## rhombohedral ordered NiGe0.25Si0.75 (space group R3), (0001)-plane biaxial strain: +1%
GGA-PBEsol results
average DOS within approximately ±0.2 eV of the Fermi level: 0.361 states/eV per atom

## Mn3Ir (space group P63/mmc), +5.4% shear strain between [1-100] and [0001]
GGA-PBE results
average DOS within approximately ±0.2 eV of the Fermi level: 1.127 states/eV per atom
energy relative to the unstrained structure: 17.26 meV per atom
τ: 8.681 GPa

## monoclinic CoNi3Pt2 (space group Cm)
GGA-PBEsol results
average DOS within approximately ±0.2 eV of the Fermi level: 1.283 states/eV per atom
spin polarisation in the vicinity of the Fermi level: -67.09 %
maximum local spin moment: 1.865 Bohr magnetons

## trigonal O6ScTi2Y (space group P3m1)
GGA-PBE results
average DOS within approximately ±0.2 eV of the Fermi level: 0.409 states/eV per atom
spin polarisation in the vicinity of the Fermi level: 93.25 %
maximum local spin moment: 0.910 Bohr magnetons